r2SCAN disordered spins predicts that Zr2Fe3Ir (space group R-3m) (transition: Curie) has a mean-field Curie temperature from disordered spins of 1286 K.
r2SCAN+rVV10 predicts that perovskite BiInO3 (space group Pna21) has a bulk modulus of 111 GPa.
band alignment (HSE06, as a correction to r2SCAN+rVV10) predicts that K2Sn2O3(0001) surface (space group R-3m) (remark: the crystal distorts in a learned potential) has a margin for making hydrogen at pH 7 by HSE06 of 2.89 eV, a margin for making oxygen at pH 7 by HSE06 of -2.58 eV and a limiting margin for splitting neutral water by HSE06 at the most stable face of -2.58 eV.
r2SCANh gives Sr16Ge15TaO48 (space group Fm-3m) a volume of 11.1 Å³/atom.
r²SCAN predicts that interstitial C in MgPt5 (space group Cmmm) has a binding energy of one added C atom of -1.96 eV, a volume that one added C atom takes up of 10.5 Å³ and a change of the cell's net moment with one C atom added of 0.00 μB.
r²SCAN gives Zn16SnSi16Sb31(310) surface (space group C2) a surface energy of 0.69 J/m2.
r2SCAN+rVV10 predicts that Ca2Zn5Ge (space group Cmcm) has a bulk modulus of 65 GPa.
r²SCAN gives Pd5Ag2Bi (space group I4/mmm) a net magnetic moment of 0.00 μB/atom.
r²SCAN gives anti-ThCr2Si2-type La2BiO2 a calculated band gap of 0.00 eV.
HSE gives AlN (space group F-43m) a complexity factor of the holes in HSE06 of 10.9, a hole mass in HSE06, in the lightest direction of 1.40 mₑ, a hole mass in HSE06, in the heaviest direction of 1.40 mₑ, a least vertical distance from the holes' band to the next, near its edge, in HSE06 of 0.00 eV, an assured complexity factor of the holes in HSE06 of 6.9 and an assured density-of-states mass of the holes in HSE06 of 5.05 mₑ.
r2SCAN+DMFT at 600 K, paramagnetic predicts that Lu2Ru2O7 (space group Fd-3m) (double counting: following, kelvin: 600) has a paramagnet's gap by DMFT of 0.0 eV, a paramagnet's largest lasting local moment along one axis by DMFT of 1.63 μB and a largest instantaneous local moment along one axis by DMFT of 2.04 μB.
r2SCAN+rVV10 gives ordered Sc4.5In1.5N (space group P-3m1) (remark: the magnetic order is undecided) a largest atomic moment of 0.17 μB, a magnetisation of 0.11 T, a size of the spin polarisation at Fermi level of 37 % and a lead of parallel spins over the best other order of 4 meV per magnetic atom.
r2SCAN+rVV10 predicts that a neutral Ga vacancy defect (Vac_Ga) in AgGa3As2Te2 (space group P-4m2) (Ga-rich growth conditions) has a formation energy of 1.71 eV.
r2SCANh gives Mg2ZnTe3 (space group Cc) a calculated least direct gap of 3.11 eV, a density of 4.31 g/cm³ and an energy above competing phases of 13 meV/atom.
r2SCAN0 gives SrZr7VO16 (space group P1) a formation energy of -3.66 eV/atom.
the study of a defect in HSE06 (with r2SCAN+rVV10's lattice and size correction) gives Po on Bi's site in Bi2GeO5 (space group Cmc21) a defect's acceptor level by HSE06, above the valence-band top of 3.50 eV, a defect's deepest level by HSE06, from the nearer band edge of 0.29 eV and a dopant donor level below the conduction-band bottom, by HSE06 of 0.29 eV.
r2SCAN+rVV10 gives Rb2Ti2Se5 (space group C2/c) a net magnetic moment of 0.00 μB/atom.
r²SCAN gives Nb2Cu (space group Fmmm) a density of 8.67 g/cm³, an energy above competing phases of 42 meV/atom, a cohesive energy of 5.55 eV/atom and a states at Fermi level of 0.78 per eV per atom.
r2SCANh gives Hg16Cd16O31S (space group Cm) a volume of 16.2 Å³/atom.
r2SCAN+U+rVV10 gives MgSc2O4 (space group Fd-3m) (spin-restricted) a formation energy of -3.64 eV/atom.
HSE predicts that Rb2ZrTe3 (space group P21/c) has a calculated band gap of 0.86 eV.
r2SCANh predicts that ordered ZnGe0.5Si0.5N2 (space group P21) has a formation energy of -0.67 eV/atom.
r2SCAN+rVV10 predicts that Sc6IrO12(0001) surface (space group R-3) has a semilocal electron affinity of 5.65 eV and a semilocal ionisation energy of 6.50 eV.
r²SCAN predicts that a neutral Pd vacancy defect (Vac_Pd) in Gd3Pd2Tl3 (space group P-62m) has a change of the net moment by a vacancy of 0.00 μB.
r2SCAN+rVV10 predicts that K4CdCl6 (space group R-3c) has a shear modulus of 12 GPa and a Young's modulus of 30 GPa.
r²SCAN predicts that Ca8Ta11AsO38(11-1) surface (space group P2) has a surface energy of 0.97 J/m2.
HSE06+D3 gives Hg3TiO2F6 (space group R-3m) a calculated least direct gap of 2.71 eV, a calculated band gap with spin-orbit coupling of 2.60 eV, a density of 7.64 g/cm³ and an energy above competing phases of 13 meV/atom.
r2SCANh predicts that Cu8Ga7SbO16 (space group Cm) (no spin) has a volume of 11.3 Å³/atom.
r2SCAN+rVV10 gives MgCd2ZnO4 (space group Imma) a net magnetic moment of 0.00 μB/atom.
HSE predicts that NaSmSe2 (space group R-3m) (remark: 4f levels left out) has a calculated least direct gap of 3.44 eV and a calculated band gap with spin-orbit coupling of 2.38 eV.
r2SCAN+rVV10 gives La3Pd4(11-20) surface (space group R-3) a surface energy of 1.19 J/m2.
GGA-PBEsol predicts that V5SiC2 (space group I4/mcm) has a shear modulus of 186 GPa and a Young's modulus of 451 GPa.